Simulation summary

r2SCAN meta-GGA predicts that the (100) surface of SrBiO3 (P21/c) has a surface energy σ of 0.70 J/m2.

r2SCAN meta-GGA predicts that a (100) slab of Gd$_3$AlO (Pm$\bar{3}$m, #221) has a surface energy σ of 1.06 J/m2.

r2SCAN+rVV10 predicts that a (041) slab of CrB-type ZrAl has a surface energy σ of 2.13 J/m2.

r2SCAN meta-GGA gives the (001) surface of La2Ni4AlSi3 (P-4m2) (no spin) a surface energy σ of 1.61 J/m2.

r2SCAN meta-GGA gives the (301) surface of K2ZnGeTe4 (I-42m) a surface energy σ of 0.28 J/m2.

r2SCAN+rVV10 gives the (0001) surface of RbCeTe2 (R-3m) a surface energy σ of 0.54 J/m2.

r2SCAN meta-GGA predicts that a (20$\bar{1}$) slab of Ba$_2$CaGe$_2$N$_2$ (P2$_1$/m, #11) has a surface energy σ of 0.63 J/m2.

r2SCAN meta-GGA predicts that a (10$\bar{1}$4) slab of Nb$_3$Mo$_3$AlSn (R3, #146) has a surface energy σ of 2.48 J/m2.

r2SCAN meta-GGA predicts that a (201) slab of BaBiBS$_4$ (P$\bar{1}$, #2) has a surface energy σ of 0.20 J/m2.

r2SCAN meta-GGA gives the (100) surface of GaTa4Se8 (F-43m) a surface energy σ of 0.35 J/m2.

r2SCAN meta-GGA predicts that a (110) slab of Be$_2$SnGeP$_4$ (I$\bar{4}$, #82) has a surface energy σ of 1.04 J/m2.

DFT (PBEsol) predicts that a (11$\bar{2}$0) slab of Ni$_2$GaAl$_2$ (P$\bar{3}$m1, #164) (treated as non-magnetic) has a surface energy σ of 1.76 J/m2.

r2SCAN+U predicts that a (10$\bar{1}$1) slab of Ba$_3$Fe$_2$WO$_9$ (P6$_3$mc, #186) (remark: may be polar) has a surface energy σ of 1.03 J/m2.

r2SCAN+rVV10 gives a (010) slab of MgAl$_2$SiN$_4$ (Pmn2$_1$, #31) a surface energy σ of 2.33 J/m2.

r2SCAN meta-GGA gives a (110) slab of AuSc$_3$O$_6$ (P$\bar{1}$, #2) a surface energy σ of 0.85 J/m2.

r2SCAN meta-GGA predicts that the (01-11) surface of berlinite AlPO4 (P3121) has a surface energy σ of 1.20 J/m2.

r2SCAN+rVV10 predicts that the (11-22) surface of Ca3AsP2 (P-62m) has a surface energy σ of 1.00 J/m2.

r2SCAN meta-GGA gives a (110) slab of HfTiIr (Imma, #74) a surface energy σ of 2.44 J/m2.

r2SCAN+rVV10 predicts that a (10$\bar{2}$) slab of Mo$_5$Cr$_{11}$ (Pm, #6) has a surface energy σ of 3.17 J/m2.

r2SCAN meta-GGA gives a (001) slab of Mn$_2$Fe$_5$Al (I4/mmm, #139) a surface energy σ of 2.43 J/m2.

r2SCAN meta-GGA gives a (101) slab of ZnMoO$_2$ (C2/m, #12) a surface energy σ of 0.69 J/m2.

r2SCAN+rVV10 gives the (11-21) surface of CuSn2Sb3 (P3m1) a surface energy σ of 0.44 J/m2.

r2SCAN+rVV10 gives a (101) slab of Sn$_2$Te$_3$ (Pnma, #62) (remark: perhaps lowered by a distortion) a surface energy σ of 0.31 J/m2.

r2SCAN meta-GGA gives a (110) slab of ZrGe (Pnma, #62) a surface energy σ of 1.49 J/m2.

DFT (PBEsol) predicts that the (010) surface of Ta5V (Cmmm) has a surface energy σ of 2.53 J/m2.

r2SCAN+rVV10 predicts that a (110) slab of La$_3$AlTe$_6$ (Cmc2$_1$, #36) has a surface energy σ of 0.51 J/m2.

r2SCAN meta-GGA gives a (100) slab of VW$_2$Mo$_2$ (C2/m, #12) a surface energy σ of 3.38 J/m2.

r2SCAN meta-GGA predicts that a (20$\bar{2}$1) slab of Ta$_2$V$_3$Ge (P6$_3$/mmc, #194) has a surface energy σ of 2.59 J/m2.

r2SCAN meta-GGA gives the (01-12) surface of Fe8Al3 (R-3m) a surface energy σ of 2.28 J/m2.

r2SCAN+rVV10 gives the (001) surface of Ca2CoO3 (Immm) a surface energy σ of 1.08 J/m2.

r2SCAN meta-GGA gives a (110) slab of NaAg$_4$Ga$_2$ (I4/mmm, #139) a surface energy σ of 0.70 J/m2.

r2SCAN meta-GGA gives a (112) slab of Ni$_6$GaSi (P4/mmm, #123) a surface energy σ of 1.97 J/m2.